{"compound": "luzonite-type Ga3AlAs4", "system": "Y atom occupying an Al lattice site (Y_{Al}), alloy with ordered site occupancies", "method": "DD-RSH-CAM", "shortest Y–As bond length, q = 0 [Å]": 2.72, "distance of the Y atom from the lattice site, charge 0 [Å]": 0.04}